Calculated properties

At the LDA level, Fe substituting for Pt in Ba3PtO4 (I4/mmm) (1 in 4) shows a net spin moment of the cell of 2 μB and a largest spin moment on one atom of 1.800 μB.
According to LDA+U, a neutral Bi vacancy (site 2 of 2) in FeCuBi2O6 (R3) (40-atom cell) (remark: not the ground state; doubtful: the moment doesn't fit the electron count, so bands are partly filled on this k-mesh) has a net spin moment of the cell of 11.19 μB and a largest spin moment on one atom of 3.268 μB.
At the OFR2 level, the Nb_i[0] defect in TaNbO5 (P2/m, No. 10) (28-atom simulation cell) (remark: doubtful: the moment doesn't fit the electron count, so bands are partly filled on this k-mesh) shows a net spin moment of the cell of 1.319 μB and a largest spin moment on one atom of 0.658 μB.
According to GGA-PBEsol, Si substituting for C in a sheet of CoC4N2H4Cl2 (1 in 8) (remark: doubtful: the cell isn't fully relaxed) has a net spin moment of the cell of 2 μB and a largest spin moment on one atom of 0.873 μB.
According to WC, the Co_Ta defect in Ba2BiTaO6 (R-3, No. 148) (sublattice concentration 1/4) (remark: doubtful: the moment doesn't fit the electron count, so bands are partly filled on this k-mesh) has a net spin moment of the cell of 1.801 μB and a largest spin moment on one atom of 1.742 μB.
According to GGA-PBEsol, the K_i[0] defect in Cs2KInBr4 (P2/m, No. 10) (32-atom simulation cell) has a net spin moment of the cell of 1 μB and a largest spin moment on one atom of 0.116 μB.
According to GGA-PBEsol, the N_O defect (next to 2 Sn and 2 Zn) in Zn4HfSnO8 (P2/m, No. 10) (sublattice concentration 1/16) has a net spin moment of the cell of 1 μB and a largest spin moment on one atom of 0.377 μB.
At the GGA-PBEsol level, a neutral Al vacancy (site 1 of 2) in In3GaAl2As6 (Cm) (36-atom cell) (remark: doubtful: the moment doesn't fit the electron count, so bands are partly filled on this k-mesh) shows a net spin moment of the cell of 0.638 μB and a largest spin moment on one atom of 0.069 μB.
At the PBEsol+D3(BJ) level, Li12Cu3Se2Br13 (Cm, No. 8) (dopants on mutually distant sites) (remark: doubtful: the moment doesn't fit the electron count, so bands are partly filled on this k-mesh) shows a net spin moment of the cell of 0.821 μB and a largest spin moment on one atom of 0.381 μB.
At the WC level, the Mg_Se[0] defect (site 2 of 2) in MgZn5Se2Te4 (P3m1, No. 156) (36-atom simulation cell) shows a net spin moment of the cell of 0.000 μB and a largest spin moment on one atom of 0.000 μB.
At the r²SCAN level, the Co_As[0] defect in CoBiAsO5 (P-1, No. 2) (32-atom simulation cell) shows a net spin moment of the cell of 18 μB and a largest spin moment on one atom of 2.931 μB.
At the r²SCAN level, a neutral Au interstitial in RbAuCl4 (C2/c) (36-atom cell) (remark: doubtful) shows a net spin moment of the cell of 1 μB and a largest spin moment on one atom of 0.209 μB.
At the M06-SX level, Cl substituting for Br (5-fold site) in Na2FeBr4 (Cmmm) (25% Cl) shows a net spin moment of the cell of 4 μB and a largest spin moment on one atom of 3.697 μB.
At the r²SCAN+D3(BJ) level, S substituting for O in BaCuO6I (P312) (2.08% S) shows a net spin moment of the cell of 16 μB and a largest spin moment on one atom of 1.012 μB.
According to mBEEF, a neutral Zn vacancy (site 2 of 2) in Rb2Zn3O4 (C2/c) (36-atom cell) has a net spin moment of the cell of 2 μB and a largest spin moment on one atom of 0.391 μB.
At the r²SCAN level, a neutral Hf vacancy in HfFe2Ge (Fm-3m) (32-atom cell) (remark: doubtful: the moment doesn't fit the electron count, so bands are partly filled on this k-mesh) shows a net spin moment of the cell of 26.69 μB and a largest spin moment on one atom of 2.595 μB.
At the GGA-PBEsol level, the v_N[0] defect (site 4 of 6) in GaAl5N6 (P3m1, No. 156) (48-atom simulation cell) (remark: doubtful) shows a net spin moment of the cell of 0.188 μB and a largest spin moment on one atom of 0.006 μB.
According to r²SCANh, Ir substituting for Co in AgCoF4 (Cmmm) (1 in 4) (remark: not the ground state) has a net spin moment of the cell of 12 μB and a largest spin moment on one atom of 3.229 μB.
At the r²SCAN level, O substituting for F (site 3 of 3) in K3Ni2F7 (I4/mmm) (1 in 14) (remark: not the ground state) shows a net spin moment of the cell of 9 μB and a largest spin moment on one atom of 1.873 μB.
At the HSE level, the v_Rb[0] defect (10-fold site) in Rb2As3 (Fmmm, No. 69) (30-atom simulation cell) (remark: doubtful) shows a net spin moment of the cell of 0.000 μB and a largest spin moment on one atom of 0.000 μB.
According to LDA, a neutral Hg-on-S antisite (site 5 of 6) in Cd4HgZnS6 (P3m1) (36-atom cell) (remark: doubtful: the moment doesn't fit the electron count, so bands are partly filled on this k-mesh) has a net spin moment of the cell of 0.988 μB and a largest spin moment on one atom of 0.070 μB.
According to MS-PBEl, the Fe_Cu defect in 3R beta-CuCNS (R3m, No. 160) (sublattice concentration 1/8) has a net spin moment of the cell of 3 μB and a largest spin moment on one atom of 2.592 μB.
At the GGA-PBEsol level, the Hg_Cu defect in chalcopyrite copper aluminum sulfide (I-42d, No. 122) (6.25% Hg doping) (remark: doubtful: the moment doesn't fit the electron count, so bands are partly filled on this k-mesh) shows a net spin moment of the cell of 0.750 μB and a largest spin moment on one atom of 0.184 μB.
According to GGA-PBEsol, the v_As[0] defect (next to 2 Ga and 2 In) in In3Ga3P4As2 (Pmm2, No. 25) (24-atom simulation cell) (remark: doubtful) has a net spin moment of the cell of 0.469 μB and a largest spin moment on one atom of 0.042 μB.
At the HSE03 level, the Mn_Ti defect in 1T-titanium diselenide (sublattice concentration 1/9) shows a net spin moment of the cell of 3.68 μB and a largest spin moment on one atom of 3.798 μB.
According to r²SCAN+D3(BJ), the Ca_Lu defect in fergusonite lutetium niobate (C2/c, No. 15) (sublattice concentration 1/4) has a net spin moment of the cell of 0.971 μB and a largest spin moment on one atom of 0.074 μB.
According to r²SCAN, Se substituting for Cl (site 2 of 2) in RbCl (R3m) (1 in 14) has a net spin moment of the cell of 1 μB.
At the WC level, the Hf_i[0] defect in ordered BaHf0.5Zr0.5O3 (Fm-3m, No. 225) (40-atom simulation cell) (remark: doubtful: the moment doesn't fit the electron count, so bands are partly filled on this k-mesh) shows a net spin moment of the cell of 1.785 μB and a largest spin moment on one atom of 0.762 μB.
According to GGA-PBEsol, C substituting for N (next to 3 Al and 1 In) in InAl4N5 (I-4) (1 in 20) has a net spin moment of the cell of 1 μB and a largest spin moment on one atom of 0.368 μB.
At the LDA+U level, Te substituting for Y in scheelite-type YVO4 (I41/a) (1 in 4) shows a net spin moment of the cell of 1 μB and a largest spin moment on one atom of 0.957 μB.
According to rev-vdW-DF2, the Nb_Sn defect in CdZnSnSe4 (I-4, No. 82) (sublattice concentration 1/5) (remark: doubtful: the moment doesn't fit the electron count, so bands are partly filled on this k-mesh) has a net spin moment of the cell of 0.748 μB and a largest spin moment on one atom of 0.465 μB.
According to r²SCAN, the Mn_P[0] defect in MnMoP2 (P63/mmc, No. 194) (32-atom simulation cell) (remark: doubtful: this method may have relaxed the cell to another structure than the given one) has a net spin moment of the cell of 23.15 μB and a largest spin moment on one atom of 3.731 μB.